Calculated properties

rhombohedral CaMgS2 [R-3m] was studied in DFT (PBE), where its density equals 2.605 g/cm³, its mean distance to the nearest neighbour equals 2.699 Å, its lattice constant a equals 3.871 Å, its lattice constant c equals 18.94 Å and its mean distance from the Ca site to its 6 nearest neighbours equals 2.815 Å.